Simulation summary

With DFT (r2SCAN), we obtain for the vacancy-vacancy pair (V_N–V_Si) in beta-silicon nitride (P6_3/m) (3-fold Si-coordinated N site, mean distance 1.73 Å, total magnetic moment 2 μB for q = +1 and 1 μB for q = 0) a mass-weighted displacement ΔQ between the charge states (+1/0) of 1.36 amu^½ Å and a largest displacement of an atom between the charge states (+1/0) of 0.25 Å. With ωB97M-V//ωB97X-D3(BJ), we obtain for the gas-phase reaction e + TaF4(OH) → TaF3(OH) + F⁺ + 2e (remark: not checked against measurements) a thermochemical threshold energy at 0 K of 23.43 eV. With optB88-vdW//rev-vdW-DF2, we obtain for the decomposition of surface-bound Al(C2H5)2I to surface-bound Al(C2H5)I and C2H5 on aluminum-terminated Al3Ta(110) (remark: the same calculation in rev-vdW-DF2 missed its lab check; no saddle was found on the path; the top lies below the separated reactants or products) an energy of the proposed path's top above the adsorbed reactant of 0.03 eV and an energy of the proposed path's top relative to the gas-phase reactant of -1.74 eV. With hybrid DFT (HSE06), we obtain for interstitial H near the interface of nitrided SiO2 on 4H-SiC(11-20) (1.5 Å from interface 2 in a-SiO2, bonded to 1 N for q = +1 and to 1 Si for q = -1) (remark: one site in one model; its depth differs with its charge) a net spin moment (charge state +1) of 0.00 μB, a length of the H atom's shortest bond, to N (charge state +1) of 1.026 Å and an intrinsic atomic orbital (IAO) charge of the H atom (charge state +1) of 0.34 e. With optB88-vdW//rev-vdW-DF2, we obtain for *CH3NHCH → *CH3NHC + *H on the Al/Co-terminated CoAl(110) facet (remark: the same calculation in rev-vdW-DF2 missed its lab check; the saddle is mainly another motion than the bond's breaking) an activation barrier from the adsorbed reactant of 0.26 eV. Calculations on the recoil ejection of Cl from the surface of Si0.5Ge0.5(100)-(2×1), with one H on each dimer atom, then modified (H replaced by Cl: 6.5 per nm²) (T = 0 K, cell area A = 1.22 nm², outward recoil ⊥ surface, outermost Cl bound to 1 surface Ge) with DFT (r2SCAN) (remark: not checked against measurements) yield a frozen-atom removal energy (to take neutral Cl far away with every atom frozen) of 3.55 eV. With detailed balance with unit sticking on rev-vdW-DF2, we obtain for NH3 adsorbed on Si-terminated PtSi(011) (axes b < a < c) (remark: this method missed its lab check on binding energies) a log10 of the desorption rate constant in s⁻¹ (200 °C) of 4.2, a log10 of the desorption rate constant in s⁻¹ (300 °C) of 6.2 and a log10 of the desorption rate constant in s⁻¹ (400 °C) of 7.5. With transition-state theory on rev-vdW-DF2//r2SCAN+rVV10, we obtain for the reaction Ru(EtCp)2 → C14H17Ru* + H* (by C-H scission; Ru(EtCp)2 = bis(ethylcyclopentadienyl)ruthenium) at a full inhibitor layer of 3-hexyne (bound by hexyne → C6H9* + ½ H2; 3.3 per nm²) on clean (110) facet of Mo (supercell area 1.54 nm², p_gas = 10 Pa) (remark: not checked against measurements; an unconfirmed saddle; the inhibitors move aside, over an unknown barrier; with estimated vibrations) a Arrhenius activation energy of the reaction from the adsorbed state (250 °C) of 1.83 eV, a log10 of the rate constant of the reaction from the adsorbed state in s⁻¹ (250 °C) of -4.7, a log10 of the reverse rate constant in s⁻¹ (250 °C) of 3.1 and a log10 of the reaction probability per collision (250 °C) of -17.3. Calculations on the reaction Si-CH3 + H2O → Si-OH + CH4 of one molecule with one Si-CH3 bond in hydrogenated amorphous silicon carbide (SiC:H) with 42% H (modelled as Si40C44H60) (at one 1.85 Å bond picked for a low transition state, with the attacked Si bonded to 4 C, and the leaving C to 3 H and 1 Si at angles of 105°, 111° and 116° to the bond, at the transition state) with r2SCAN+rVV10 (remark: the glass is a bond-switching model) yield an imaginary wavenumber with the rest of the glass held still of 1107 cm-1, a distance from the attacked Si to the leaving C of 2.18 Å, a distance from the attacked Si to the molecule's O of 1.99 Å, a distance from the molecule's O to the transferred H of 1.25 Å and a distance from the leaving C to the transferred H of 1.34 Å. Calculations on pentanenitrile adsorbed on clean TiN(100) (A = 1.16 nm² per cell) with r2SCAN+rVV10 yield a change in the cell's dipole moment on adsorption (positive if its positive end points outward) of 0.68 e Å, a change in work function on adsorption of -1.06 eV, a zero-point correction to the adsorption energy of 0.02 eV and a harmonic entropy of adsorption (250 °C, 1 bar) of -179 J/(mol K). Calculations on a Ga atom (bonded to 4 O at 1.83 to 1.86 Å) in amorphous InGaZnO4 (cooled at 3 K/ps) (defect-free, quenched sample 5) with LAK on r2SCAN geometries (remark: such values missed their lab check; a learned potential made the glass; the sign means little, as η is near 1) yield a quadrupole coupling C_Q of ⁷¹Ga of -10.3 MHz. Calculations on gaseous SeMe(NCO) (name: (isocyanato)(methyl)selenium) with binary-encounter-Bethe (BEB) theory on Hartree-Fock orbitals with an ωB97M-V threshold (remark: not checked against measurements) yield a peak total electron-impact ionization cross section of 10.7 Å² and an electron energy at the peak of the ionization cross section of 78 eV. With r2SCAN+rVV10//rev-vdW-DF2, we obtain for CH3CH2C(C)O(ads) on Ru(10-15) (remark: the same calculation in rev-vdW-DF2 missed its lab check) a formation energy (against CH4(g), H2O(g) and H2(g)) of 2.39 eV. With r2SCAN+rVV10, we obtain for a free-standing (101) film of 5 cation layers cut from tetragonal (P42/nmc) Hf0.5Zr0.5O2 (indexed on a 3.6 × 3.6 × 5.2 Å cell, Hf and Zr in alternate planes, with 3 HCl taken up on each face per 45 Å² cell) (remark: not checked against measurements) an energy of the crystal that it was cut from relative to the bulk monoclinic (P21/c) phase of 94.9 meV per cation. Calculations on the gas-phase dissociative ionization e⁻ + InH2(NiPr2) → InH2⁺ + NiPr2 + 2 e⁻ with PBE0-D3(BJ)//ωB97X-D3(BJ) (remark: not checked against measurements) yield a thermochemical threshold energy at 0 K of 9.23 eV. With HSE06 on r2SCAN geometries, we obtain for an O atom (bonded to 3 In; 3.08 Å from the defect) at interstitial H (charge +1; as a hydroxyl; nearest metals In at 2.7 Å, In at 2.8 Å, In at 2.9 Å, In at 3.0 Å and In at 3.1 Å) in amorphous indium gallium zinc oxide with an atomic ratio of In:Ga:Zn = 4:1:1 (remark: such values missed their lab check; a learned potential made the glass; includes a lasting rearrangement of the glass) a quadrupole coupling C_Q of ¹⁷O of 5.07 MHz. Calculations on the reaction HfCp(NMe2)3 → C11H22HfN3* + H* (by C-H scission; HfCp(NMe2)3 = (cyclopentadienyl)tris(dimethylamido)hafnium) at a full inhibitor layer of 1,3-dimethylimidazol-2-ylidene (bound by IMe → C5H7N2* + ½ H2; 3.4 per nm²), less one molecule per cell, on bare Cu(111) (1.48 nm² cell, gas at 10 Pa) with transition-state theory on rev-vdW-DF2//r2SCAN+rVV10 (remark: not checked against measurements; a higher saddle may lie on the way; a product has no bond to the surface, and might desorb; an unconfirmed saddle; the inhibitors move aside, over an unknown barrier; with estimated vibrations) yield a log10 of the reverse rate constant in s⁻¹ (250 °C) of 9.2. Calculations on the first transition state in the aqueous cleavage of the Hf-O bond of Hf(OH)3-OAl(OH)2(H2O) (a cluster model of doped or mixed HfO2) by F⁻ (3 further explicit waters, etchant at 1 mol/L, a path on which the metal first binds the new group; at this point: Hf-F forms) with ωB97M-V/SMD//B3LYP-D4 yield a Hf-O Wiberg bond order (bond to the leaving group) of 0.42, an intrinsic atomic orbital charge on the central Hf of 1.73 e, an intrinsic atomic orbital charge on the leaving O of -0.89 e and a Hf-F Wiberg bond order (forming bond) of 0.10. Calculations on gaseous OsS2⁺ (doublet, cation of: osmium disulfide) with PBE0-D3(BJ)//ωB97X-D3(BJ) yield an electronic energy of the quartet relative to the doublet of 0.14 eV. With PBE0-D3(BJ)/SMD//B3LYP-D4, we obtain for the aqueous cleavage of the Si-N bond of Si(NHSiH3)F2-NHSiH3 (a cluster model of silicon nitride) by HF2⁻ (3 further explicit waters, etchant at 1 mol/L, associative path) (remark: this method missed its lab check) a Gibbs energy of the third intermediate relative to the separated reactants (adduct, 25 °C) of -16.8 kJ/mol, a Gibbs energy of the fourth intermediate relative to the separated reactants (adduct, 25 °C) of -20.4 kJ/mol, a Gibbs energy of the fourth transition state relative to the separated reactants (Si-N breaks, 25 °C) of -7.7 kJ/mol and a Gibbs energy of the product complex relative to the separated reactants (25 °C) of -53.4 kJ/mol. Calculations on an O vacancy near the interface of a SiO2 layer on the polar faces of GaN (2.7 Å from the N-face GaN (000-1) interface (interface 2) into the amorphous SiO2, bonded to 2 Si) with HISS (remark: one site in one model; one charge is only metastable; not converged with the cell's size; the same calculation in HSE06 missed its lab check) yield a transition level above valence band of GaN (+2/+1) of 4.30 eV. With a collision-limit estimate on ωB97M-V//PBE0-D3(BJ), we obtain for the gas-phase reaction AlBr3(OH2) → AlBr3 + H2O (remark: not checked against measurements) a log10 of an upper bound on the high-pressure rate constant in s⁻¹ (200 °C) of 5.0, a log10 of an upper bound on the high-pressure rate constant in s⁻¹ (300 °C) of 7.0 and a log10 of an upper bound on the high-pressure rate constant in s⁻¹ (400 °C) of 8.4. With PBEsol ΔSCF on r2SCAN geometries, we obtain for Ge on Zr's site next to a vacancy of O in monoclinic ZrO2 (P21/c) (charge -2, on the O site with 3 Zr at 2.05 to 2.16 Å, atom: Zr with 6 O at 2.05 to 2.30 Å, 2.2 Å from the defect) (remark: such values missed their lab check, which had only other elements; less sure, as charge may have moved towards the hole) a core-level Zr 3d binding-energy shift (relative to the perfect crystal) of -1.36 eV. With r2SCAN on HSE06 geometries, we obtain for Al-site Mg (Mg_Al) in 2H-aluminum nitride (charge 0, spin 1/2, about C3v symmetry, nucleus: Al with 4 N at 1.87 to 1.91 Å, 1.91 Å from the atom with the most spin, mean of 3 alike) a quadrupole coupling eQVzz/h of ²⁷Al of 5.00 MHz and a net spin on the atom (in its Voronoi cell) of -0.004 electrons.